DFT results

compound; symmetry; functional; result
Bi3InS6; R3m; optB86b-vdW; formation energy -0.45 eV/atom
Zr2GeN; P6_3/mmc; r2SCAN; "G-modulus 81 GPa; elastic modulus 209 GPa"